| crystal | space group | functional | result |
|---|---|---|---|
| PdPt6Zn2 | C2/m | r2SCAN | mean net atomic charge of Pd from Bader analysis 0.04 e; mean net atomic charge of Pt from Bader analysis -0.26 e; mean net atomic charge of Zn from Bader analysis 0.75 e |
| Nb5V5Ge6 | Amm2 | r2SCAN | mean net atomic charge of Nb from Bader analysis 0.75 e; mean net atomic charge of V from Bader analysis 0.79 e; mean net atomic charge of Ge from Bader analysis -1.29 e |
| orthorhombic BaAg₂ZnGa | #44 | r2SCAN | mean net atomic charge of Ba from Bader analysis 1.28 e; mean net atomic charge of Ag from Bader analysis -0.46 e; mean net atomic charge of Zn from Bader analysis -0.16 e; mean net atomic charge of Ga from Bader analysis -0.21 e |
| C5H12Br3Cu2N | P-1 | r2SCAN+rVV10 | mean net atomic charge of N from Bader analysis -1.09 e; mean net atomic charge of H from Bader analysis 0.11 e; mean net atomic charge of Cu from Bader analysis 0.49 e; mean net atomic charge of C from Bader analysis 0.11 e; mean net atomic charge of Br from Bader analysis -0.58 e |